crystal & symmetry & system & functional & remark & overall reaction energy, normalized per atom removed [eV] \\
\hline
GaF3 (bulk) & R-3c & etch reaction GaF3(s) + 2 CO(g) → GaF3(CO)2(g) & r2SCAN+rVV10 & - & 1.92 \\
LaCl3(10-10) surface & - & reaction La* + 3 Cl* + 2 N2H4(g) → La vacancy + LaCl3(N2H4)2(g) at a top La atom (originally bonded to 8 Cl), cell area 1.96 nm² & rev-vdW-DF2//r2SCAN+rVV10 & not checked against measurements & 2.09 \\
amorphous-state ZrF4 & - & reaction Zr* + 4 F* + 4 HI(g) → Zr vacancy + ZrI4(g) + 4 HF(g) at a top Zr atom (originally bonded to 6 F), cell area 1.39 nm² & ωB97M-V//r2SCAN+rVV10 & r2SCAN+rVV10 missed its lab check on which materials etch; one site of one small amorphous model & 4.36 \\
InF3(01-12) surface & - & reaction In* + 3 F* + 2 THF(g) → In vacancy + InF3(THF)2(g) at a top In atom (originally bonded to 6 F), cell area 1.17 nm² & rev-vdW-DF2//r2SCAN+rVV10 & not checked against measurements & 2.22 \\
m-ZrO2(-111) fluorinated to 18.0 F per nm² & - & reaction Zr* + 4 F* + 3 CF3COOH(g) → Zr vacancy + ZrF(CF3COO)3(g) + 3 HF(g) at a top Zr atom (originally bonded to 6 F; already out on the surface, 6.4 Å from its lattice site), surface: rebuilt, cell area: 1.33 nm² & r2SCAN+rVV10 & this method missed its lab check on which materials etch; the surface has many rebuilt forms, and lower ones may exist; the surface is metastable, as it has a lower form & 3.07 \\
PdCl2 (bulk) & Pnnm & etch reaction PdCl2(s) + 2 HNMe2(g) → Pd(NMe2)2(g) + 2 HCl(g) & rev-vdW-DF2//r2SCAN+rVV10 & only r2SCAN+rVV10 has a lab check's verdict & 3.09 \\
ScF3(100) surface at a six-coordinate site & - & reaction Sc* + 3 F* + 3 SiI4(g) → Sc vacancy + ScI3(g) + 3 SiFI3(g) at a top Sc atom (originally bonded to 6 F), cell area 1.62 nm² & HSE06-D3(BJ)//r2SCAN+rVV10 & r2SCAN+rVV10 missed its lab check on which materials etch; includes a rearrangement of the surface; the vacancy's form may be peculiar to r2SCAN+rVV10 & 4.31 \\
fluorinated α-Al2O3(0001) with 10.2×10¹⁴ F/cm² & - & reaction Al* + 3 F* + PEt3(g) → Al vacancy + AlF3(PEt3)(g) at a top Al atom (originally bonded to 3 F and 3 O), surface: rebuilt, cell area: 1.37 nm² & RPBE//r2SCAN+rVV10 & not checked against measurements; the surface has many rebuilt forms, and lower ones may exist & 1.42 \\
bare h-La2O3(0001) slab & - & reaction La* + 3 HCl(g) + NH3(g) → La vacancy holding 3 H + LaCl3(NH3)(g) at a top La atom (originally bonded to 6 O), cell area 1.20 nm² & rev-vdW-DF2//r2SCAN+rVV10 & not checked against measurements; the last uptake includes an O atom's return to its site & -2.06 \\
chlorinated (-111)-oriented slab of monoclinic HfO2 with 9.2 × 10¹⁴ chlorine atoms per cm² & - & reaction Hf* + 4 Cl* + 4 CH3SH(g) → Hf vacancy + Hf(SCH3)4(g) + 4 HCl(g) at a top Hf atom (originally bonded to 4 O and 3 Cl), cell area 1.31 nm² & HSE06-D3(BJ)//r2SCAN+rVV10 & r2SCAN+rVV10 missed its lab check on which materials etch; includes the strain of a crowded layer; may include a rearrangement of the surface & 4.62 \\
α-AlF3(01-12) with one added AlF3 unit & - & reaction Al* + 3 F* + NH3(g) → AlF2(NH2)(g) + HF(g) at the added Al atom (originally bonded to 5 F), 1.92 nm² cell & ωB97M-V//r2SCAN+rVV10 & r2SCAN+rVV10 missed its lab check on which materials etch & 4.14 \\
SnF4 (bulk) & I4/mmm & etch reaction SnF4(s) + 2 CF3COOH(g) → SnF2(CF3COO)2(g) + 2 HF(g) & HSE06-D3(BJ)//r2SCAN+rVV10 & only r2SCAN+rVV10 has a lab check's verdict & 1.53 \\
bulk MgF2 & P42/mnm & etch reaction MgF2(s) + 2 CH3SH(g) → Mg(SCH3)2(g) + 2 HF(g) & RPBE//r2SCAN+rVV10 & only r2SCAN+rVV10 has a lab check's verdict & 4.40 \\